Calculated properties

Q: What does LAK on r²SCAN geometries give for Ti-doped SnO$_2$ (P42/mnm, 4.17% of Sn sites substituted, 1.1×10²¹ cm⁻³) (regularly spaced neutral dopants, constrained to the pristine r2SCAN cell, no SO coupling) (remark: not checked against measurements)?
A: The mean energy of the third-lowest Ti d level in the conduction band (above the valence band edge) is 5.48 eV, the bottom of the third-lowest Ti d level in the conduction band (above the valence band edge) is 5.06 eV, the top of the third-lowest Ti d level in the conduction band (above the valence band edge) is 5.86 eV, the filling of the third-lowest Ti d level in the conduction band is 0.0 % and the share on Ti of the third-lowest Ti d level in the conduction band is 40 %.